Calculated properties

Task: estimate the GGA-PBEsol result for Si₄VW (Cmmm, #65) (uniaxial [100] strain of +1%).
Answer: electronic DOS in a window of about ±0.2 eV centered on the Fermi energy 0.329 states/eV per atom, energy difference ΔE with respect to the unstrained lattice 1.693 meV per atom and σ (uniaxial, tension positive) 4.257 GPa

Q: What does GGA-PBE give for Ge₆PbSn (Pm, #6) ((100) plane strained biaxially by +1%) (remark: doubtful)?
A: The electronic DOS in a window of about ±0.2 eV centered on the Fermi energy is 0.113 states/eV per atom.

Q: What does r²SCAN give for MoSi2-type Hf2Cu (I4/mmm)?
A: The electronic DOS in a window of about ±0.2 eV centered on the Fermi energy is 0.457 states/eV per atom and the mean Fermi speed is 4.116 10⁵ m/s.

Q: What does PBE+D3(BJ) give for BiTe (Fm3̄m, #225)?
A: The electronic DOS in a window of about ±0.2 eV centered on the Fermi energy is 0.789 states/eV per atom, the mean Fermi speed is 12.06 10⁵ m/s and the energy relative to the P3̄m1 phase is 116.1 meV per atom.

Task: estimate the GGA-PBE result for ordered Ta₀.₅Nb₀.₅WC₂ (P2/m, #10) ((100) plane strained biaxially by -0.5%).
Answer: electronic DOS in a window of about ±0.2 eV centered on the Fermi energy 0.405 states/eV per atom, energy difference ΔE with respect to the unstrained lattice 0.982 meV per atom and average in-plane stress (σxx + σyy)/2 (tensile > 0) -2.854 GPa

Q: What does r²SCAN give for B2 TiPt (Pm-3m)?
A: The electronic DOS in a window of about ±0.2 eV centered on the Fermi energy is 1.357 states/eV per atom and the mean Fermi speed is 3.971 10⁵ m/s.

Q: What does rSCAN give for CoSi (P6₃/mmc, #194)?
A: The electronic DOS in a window of about ±0.2 eV centered on the Fermi energy is 0.831 states/eV per atom and the energy relative to the P213 phase is 728.5 meV per atom.

Q: What does GGA-PBEsol give for CoAg (P63/mmc)?
A: The electronic DOS in a window of about ±0.2 eV centered on the Fermi energy is 1.147 states/eV per atom, the mean Fermi speed is 3.087 10⁵ m/s, the spin polarisation of the electronic states near the Fermi level is -74.04 % and the maximum spin magnetic moment on a single atom is 1.806 μB.

Task: estimate the optB88-vdW result for ordered NbS₀.₅SeTe₀.₅ (P3m1, #156).
Answer: electronic DOS in a window of about ±0.2 eV centered on the Fermi energy 1.026 states/eV per atom

Task: estimate the GGA-PBE result for S₂SnZn (P4/mmm, #123) (remark: doubtful).
Answer: electronic DOS in a window of about ±0.2 eV centered on the Fermi energy 0.246 states/eV per atom

Q: What does GGA-PBEsol give for CN₂Nb₂V (P3m1, #156) (in the TiNb₂CN₂ lattice)?
A: The electronic DOS in a window of about ±0.2 eV centered on the Fermi energy is 0.561 states/eV per atom.

Task: estimate the GGA-PBEsol result for Sr2GaVO6 (P4/mmm).
Answer: electronic DOS in a window of about ±0.2 eV centered on the Fermi energy 0.093 states/eV per atom

Task: estimate the DFT-LDA result for ordered IrGe₀.₂₅Si₀.₇₅ (R3, #146) (remark: doubtful).
Answer: electronic DOS in a window of about ±0.2 eV centered on the Fermi energy 0.096 states/eV per atom

Task: estimate the SCAN result for LuRh2As2 (P4/nmm).
Answer: electronic DOS in a window of about ±0.2 eV centered on the Fermi energy 0.434 states/eV per atom

Task: estimate the LDA (VWN) result for MoSb2 (Pnnm) (on the lattice of CrSb2).
Answer: electronic DOS in a window of about ±0.2 eV centered on the Fermi energy 0.787 states/eV per atom

Task: estimate the TPSS result for CHf₂N₃Ti₂ (R3m, #160).
Answer: electronic DOS in a window of about ±0.2 eV centered on the Fermi energy 0.358 states/eV per atom